Rb4K2CdP2Te [R-3m] was studied in HSE06, on r2SCAN's cells, where its slope of the HSE06 band gap with pressure equals 146 meV per GPa and its HSE06 gap's slope with the logarithm of the volume equals -2.19 eV.